Calculated properties

compound; symmetry; system; method; remark; result
ordered Ge₀.₄Si₀.₆(0 0 1) slab; C2/c; 6.2 Å film, hydrogen-capped; GGA-PBEsol; -; electron affinity 3.19 eV
Ga2Te5; Cmc21; -; rVV10; without LO-TO splitting; top optical phonon 226 cm-1